Simulation summary

Calculations on Co6Ti4ScLu (I4/mmm, no. 139) (under 5 GPa) with DFT-r2SCAN yield a minimum optical phonon frequency ω_min at the Γ point (imaginary modes negative) of 98.59 1/cm.
With DFT-PBEsol, we obtain for AuAg2Pd6Mg3 (C2/m, no. 12) (ε_biax = +1.6% in the (001) plane) a minimum optical phonon frequency ω_min at the Γ point (imaginary modes negative) of 57.14 1/cm.
With PET-OMat-S (machine-learned potential), we obtain for V2TiBaO8 (P-3m1, no. 164) a minimum optical phonon frequency ω_min at the Γ point (imaginary modes negative) of 29.19 1/cm.
With DFT-r2SCAN, we obtain for Cs2SrMnI2Br4 (I4/mmm) a minimum optical phonon frequency ω_min at the Γ point (imaginary modes negative) of -26.29 1/cm.
Calculations on ScInSe2 (P63/mmc) with MACE-MPA-0 (machine-learned potential) yield a minimum optical phonon frequency ω_min at the Γ point (imaginary modes negative) of 31.88 1/cm.
With MACE-MPA-0 (machine-learned potential), we obtain for Ca4Nb2S9 (P63/m) a minimum optical phonon frequency ω_min at the Γ point (imaginary modes negative) of -114.8 1/cm.
Calculations on VZnAgO4 (I-4, no. 82) with DFT-PBEsol yield a minimum optical phonon frequency ω_min at the Γ point (imaginary modes negative) of 57.62 1/cm, an average electronic part of the relative permittivity of 4.420, a directionally averaged long-wavelength refractive index of 2.102 and a birefringence (ne − no) of 0.131.
Calculations on trifluorosilane (SiHF3) (Cmc21, no. 36) with vdW-DF-cx yield a minimum optical phonon frequency ω_min at the Γ point (imaginary modes negative) of 60.05 1/cm.
Calculations on YInSc2N4 (Cmmm, no. 65) with DFT-PBEsol yield a minimum optical phonon frequency ω_min at the Γ point (imaginary modes negative) of 119.3 1/cm.
With DFT-r2SCAN, we obtain for Ga2CuAgSe4 (I-42m, no. 121) a minimum optical phonon frequency ω_min at the Γ point (imaginary modes negative) of 45.98 1/cm, a lattice thermal conductivity (κxx + κyy + κzz)/3 at 300 K of 2.486 W/(m K), a κph ∥ c at 300 K of 2.044 W/(m K) and an average κL at 300 K (isotopically pure) of 2.505 W/(m K).
Calculations on 1T-TiS2 (P-3m1) (+2% uniaxial strain along [11-20], other dimensions held) with HSE06+D3(BJ) yield a minimum optical phonon frequency ω_min at the Γ point (imaginary modes negative) of 146.5 1/cm.
With DFT-r2SCAN, we obtain for TiNb2SiC4 (P3m1, no. 156) (under +1.5% shear between [1-100] and [0001]) a minimum optical phonon frequency ω_min at the Γ point (imaginary modes negative) of 86.80 1/cm.
With vdW-DF, we obtain for SbInSe3 (R3c, no. 161) a minimum optical phonon frequency ω_min at the Γ point (imaginary modes negative) of 23.35 1/cm.
Calculations on IrGe (P63/mmc, no. 194) with PET-OMAD-S (machine-learned potential) yield a minimum optical phonon frequency ω_min at the Γ point (imaginary modes negative) of 88.80 1/cm.
Calculations on ordered SnS0.5Se0.5 (I41/amd, no. 141) (in the unit cell of Pb2SSe) with PET-MAD-S 1.6 (machine-learned potential) yield a minimum optical phonon frequency ω_min at the Γ point (imaginary modes negative) of -129.5 1/cm.
Calculations on Sn3HfS3Se5 (P3m1, no. 156) with rVV10 yield a minimum optical phonon frequency ω_min at the Γ point (imaginary modes negative) of 14.69 1/cm.
With DFT-PBEsol, we obtain for B3PAsSb (P3m1, no. 156) (under 4 GPa) a minimum optical phonon frequency ω_min at the Γ point (imaginary modes negative) of 100.7 1/cm, a lattice thermal conductivity (κxx + κyy + κzz)/3 at 300 K of 219.2 W/(m K), a κL perpendicular to c at 300 K of 269.2 W/(m K), a κph ∥ c at 300 K of 119.1 W/(m K) and an average κL at 300 K (isotopically pure) of 256.0 W/(m K).
With DFT-PBEsol, we obtain for Hg2Cd3S4Te (Imm2, no. 44) (ε_biax = -3% in the (100) plane) (remark: doubtful: it relaxed to a cell whose proportions differ from the given one's by over 8%) a minimum optical phonon frequency ω_min at the Γ point (imaginary modes negative) of 14.10 1/cm.
Calculations on hexagonal beryllium nitride (ε_biax = -1.2% in the (0001) plane) with DFT-PBEsol yield a minimum optical phonon frequency ω_min at the Γ point (imaginary modes negative) of 240.8 1/cm.
Calculations on InSr5 (R32, no. 155) with MACE-MPA-0 (machine-learned potential) yield a minimum optical phonon frequency ω_min at the Γ point (imaginary modes negative) of -29.05 1/cm.
With PET-OMat-S (machine-learned potential), we obtain for Cu3Al2Ge (R-3m, no. 166) a minimum optical phonon frequency ω_min at the Γ point (imaginary modes negative) of -65.67 1/cm.
Calculations on BeLiAs (P4/nmm, no. 129) (ε_biax = -3% in the (100) plane) with DFT-PBEsol yield a minimum optical phonon frequency ω_min at the Γ point (imaginary modes negative) of 114.0 1/cm, a lattice thermal conductivity (κxx + κyy + κzz)/3 at 300 K of 15.40 W/(m K), a κL perpendicular to c at 300 K of 18.45 W/(m K), a κph ∥ c at 300 K of 9.289 W/(m K) and an average κL at 300 K (isotopically pure) of 15.44 W/(m K).
Calculations on SbGa2NAs2 (Imm2, no. 44) with DFT (LDA) yield a minimum optical phonon frequency ω_min at the Γ point (imaginary modes negative) of 20.58 1/cm.
Calculations on Ta3Mn3Ir3Al2Tl (Imm2) (-2.25% biaxial strain in the (001) plane, other dimensions held) with DFT-r2SCAN yield a minimum optical phonon frequency ω_min at the Γ point (imaginary modes negative) of 102.5 1/cm.